Simulation summary

Formula & Space group & Case & Method & Average binding energy E$_b$ of Cs inserted into the lattice voids [eV] & Volumetric swelling on cesium uptake [%] & Calculated bandgap of the Cs-filled structure [eV] \\
\hline
rhombohedral Mo$_2$Cs$_3$N$_5$ & R$\bar{3}$c, No. 167 & element: Cs & HSE06 & 0.39 & 0.9 & 0.00 \\